compound; case; method; remark; average high-frequency dielectric constant ε_∞
tetragonal P42/nmc HfO2; in-plane lattice fixed to the polar phase's (001) plane at -1% biaxial strain, most stable orientation of this phase; r2SCAN+rVV10; not checked against measurements; 4.77
Hf0.75Zr0.25O2 in the tetragonal P42/nmc structure with Sr replacing 3.12% of the cations, charge-balanced by vacancies on 1.56% of the O sites; unstressed, disorder represented by a single Hf23Zr8SrO63 quasirandom cell; r²SCAN; "not checked against measurements; the tetragonal cell is distorted, and is tetragonal only on average"; 4.77
tetragonal (P42/nmc) HfO2 with Ta on 12.5% of the cation sites and N on 6.25% of the anion sites; stress-free, one quasi-random Hf28Ta4O60N4 cell; r²SCAN; "not checked against measurements; the tetragonal cell is distorted, and is tetragonal only on average"; 4.97
vacancy-compensated Mn-doped HfO2 (monoclinic, P21/c) with 6.25% Mn on cation sites and 3.12% vacancies on O sites; unstressed, disorder represented by a single Hf30Mn2O62 quasirandom cell; r2SCAN+rVV10; not checked against measurements; 4.54